With r2SCAN+rVV10, we obtain for Fm-3m Al(111) on Pcca BiGaO3(100), fit 3 (remark: this method failed a lab check: work of separation) a work of separation per unit area of 1.81 J m⁻². With r2SCAN+rVV10, we obtain for R-3m Sb2Te3(0001) on Ama2 Sr2SnS4(100) a work of separation per unit area of 0.284 J m⁻², a minimum interfacial distance of 3.27 Å and an interfacial dipole of 0.277 eV. With r2SCAN+rVV10, we obtain for the tetragonal Sm₂O₂Te(101)/titanium dioxide (110) [P4₂/mnm] interface a work of separation per unit area of 0.988 J m⁻², a minimum interfacial distance of 2.36 Å and an interfacial dipole of -2.10 eV. With r2SCAN+rVV10, we obtain for the zircon-type zirconium silicate (100)/tetragonal magnesium fluoride (110) interface a work of separation per unit area of 0.771 J m⁻², a minimum interfacial distance of 2.12 Å and an interfacial dipole of -0.846 eV. Calculations on Pm-3m VRh3(100) on C2221 Y3TaO7(010) with r2SCAN+rVV10 (remark: this method failed a lab check: work of separation) yield a work of separation per unit area of 1.54 J m⁻². Calculations on the trigonal BaMg₂As₂(0001)/hexagonal tungsten diselenide (0001) interface with r2SCAN+rVV10 yield a work of separation per unit area of 0.402 J m⁻², a minimum interfacial distance of 2.99 Å and an interfacial dipole of -0.138 eV. Calculations on the cubic MgPd(110)/pyrochlore gadolinium stannate (110) interface with r2SCAN+rVV10 (remark: this method failed a lab check: work of separation) yield a work of separation per unit area of 1.35 J m⁻². With r2SCAN+rVV10, we obtain for titanium nitride (001) in contact with Nb-terminated Nb₂AlC(0001) an interface separation energy of 2.99 J m⁻², a work of adhesion (capped at twice the metal surface energy) of 2.99 J m⁻², an equilibrium wetting angle θeq of 47.4 deg and an interface spacing of 2.20 Å. Calculations on the cubic iron(100)/tetragonal SrNb₄O₆(001) interface with r2SCAN+rVV10 yield a work of separation per unit area of 2.55 J m⁻², a minimum interfacial distance of 1.98 Å and a work function difference (Fe minus SrNb₄O₆) of 0.716 eV. Calculations on P4mm BaTiO3(110) on Fm-3m KI(110) with r2SCAN+rVV10 yield a work of separation per unit area of 0.582 J m⁻², a minimum interfacial distance of 2.60 Å and an interfacial dipole of 0.159 eV. Calculations on P63/mmc V2GaC(0001) on Pm-3m LaSn3(100) with r2SCAN+rVV10 yield a work of separation per unit area of 3.34 J m⁻², a minimum interfacial distance of 2.69 Å and a work function difference (V₂GaC minus LaSn₃) of 0.247 eV. With r2SCAN+rVV10, we obtain for the cubic cesium chloride (110)/tetragonal germanium dioxide (110) interface a work of separation per unit area of 0.470 J m⁻², a minimum interfacial distance of 2.31 Å and an interfacial dipole of -2.27 eV. With r2SCAN+rVV10, we obtain for F-43m GaAs(111)B on P-3m1 CaZn2As2(0001) a work of separation per unit area of 1.05 J m⁻², a minimum interfacial distance of 2.40 Å and an interfacial dipole of 0.371 eV. Calculations on the orthorhombic BaSiN₂(010)/cubic boron phosphide (110) interface with r2SCAN+rVV10 yield a work of separation per unit area of 0.692 J m⁻², a minimum interfacial distance of 3.40 Å and an interfacial dipole of -2.98 eV. With r2SCAN+rVV10, we obtain for the CsCl-type thorium monotelluride (110)/rhombohedral copper aluminum oxide (011̄2) interface (remark: this method failed a lab check: work of separation) a work of separation per unit area of 1.31 J m⁻². Calculations on the pyrochlore bismuth iridate (100)/cubic AuZn(100) interface with r2SCAN+rVV10 yield a work of separation per unit area of 2.58 J m⁻², a minimum interfacial distance of 1.90 Å and a work function difference (Bi₂Ir₂O₇ minus AuZn) of -0.112 eV. Calculations on the antiperovskite Sr₃BiN(110)/cubic zinc sulfide (110) interface with r2SCAN+rVV10 yield a work of separation per unit area of 0.753 J m⁻², a minimum interfacial distance of 2.58 Å and an interfacial dipole of -2.12 eV. With r2SCAN+rVV10, we obtain for the hexagonal Pt₂Si₃(0001)/tetragonal magnesium fluoride (110) interface (remark: this method failed a lab check: work of separation) a work of separation per unit area of 0.486 J m⁻². Calculations on Fm-3m Ag(111) on R-3m GeSb2Te4(0001) with r2SCAN+rVV10 (remark: this method failed a lab check: work of separation) yield a work of separation per unit area of 0.803 J m⁻². With r2SCAN+rVV10, we obtain for Fm-3m TiN(100) on Fm-3m Cs2ZrCl6(100) (remark: this method failed a lab check: work of separation) a work of separation per unit area of 0.210 J m⁻². Calculations on the tetragonal cadmium germanium arsenide (101)/cubic cadmium selenide (110) interface with r2SCAN+rVV10 yield a work of separation per unit area of 0.591 J m⁻², a minimum interfacial distance of 2.57 Å and an interfacial dipole of -0.484 eV. With r2SCAN+rVV10, we obtain for Fm-3m Cu(100) on Cmmm CdUO4(010) (remark: this method failed a lab check: work of separation) a work of separation per unit area of 1.22 J m⁻². Calculations on the hexagonal magnesium(0001)/cubic SrN₂O₆(111) interface with r2SCAN+rVV10 (remark: this method failed a lab check: work of separation) yield a work of separation per unit area of 4.99 J m⁻². With r2SCAN+rVV10, we obtain for the monoclinic Bi₂In₄S₉(100)/cubic silicon(110) interface a work of separation per unit area of 0.956 J m⁻², a minimum interfacial distance of 2.19 Å and an interfacial dipole of -0.0839 eV. With r2SCAN+rVV10, we obtain for R-3c LaCuO3(10-14) on Ama2 Sr2GeSe4(100), fit 2 (remark: this method failed a lab check: work of separation) a work of separation per unit area of 0.948 J m⁻². Calculations on the rhombohedral molybdenum disulfide (0001)/fluorite calcium fluoride (111) interface with r2SCAN+rVV10 yield a work of separation per unit area of 0.244 J m⁻², a minimum interfacial distance of 3.05 Å and an interfacial dipole of 0.0887 eV. With r2SCAN+rVV10, we obtain for P63/mmc La(0001) on P63/mmc Zr(0001) a work of separation per unit area of 2.47 J m⁻², a minimum interfacial distance of 3.08 Å and a work function difference (La minus Zr) of -1.00 eV. Calculations on the hexagonal YCuO₂(112̄0)/cubic cadmium sulfide (100) interface with r2SCAN+rVV10 yield a work of separation per unit area of 1.04 J m⁻², a minimum interfacial distance of 2.26 Å and an interfacial dipole of -1.10 eV. Calculations on Fm-3m ZrN(100) on Fm-3m TaN(100) with r2SCAN+rVV10 yield a work of separation per unit area of 3.36 J m⁻², a minimum interfacial distance of 2.23 Å and a work function difference (ZrN minus TaN) of -1.02 eV. With r2SCAN+rVV10, we obtain for the hexagonal thulium(0001)/cubic LaMg₂(110) interface, coincidence cell 3 a work of separation per unit area of 2.04 J m⁻², a minimum interfacial distance of 3.14 Å and a work function difference (Tm minus LaMg₂) of 0.268 eV. With r2SCAN+rVV10, we obtain for lead(001) in contact with tetragonal zirconia-type hafnium oxide (101) (remark: this method failed a lab check: a work of adhesion's change between two substrates) an interface separation energy of 0.420 J m⁻², a work of adhesion (capped at twice the metal surface energy) of 0.416 J m⁻² and an equilibrium wetting angle θeq of 96.2 deg. Calculations on I4/mcm SrS2(112) on Fm-3m Na2Se(110) with r2SCAN+rVV10 yield a work of separation per unit area of 0.582 J m⁻², a minimum interfacial distance of 2.70 Å and an interfacial dipole of 0.194 eV.